O vacancy with two H inside, in non-crystalline InGaZnO4, averaged over sites; HISS + transition-state theory with r²SCAN prefactors (remark: a learned potential made the glass; not checked against measurements; a larger cell would probably lower r2SCAN's barrier at some sites); log10 of the lowest-barrier hop's rate per second (charge 0, from two H on metals to H2, at 100 °C) -6.2; log10 of the lowest-barrier hop's rate per second (charge 0, from two H on metals to H2, at 250 °C) -0.7; log10 of the lowest-barrier hop's rate per second (charge 0, from two H on metals to H2, at 400 °C) 2.4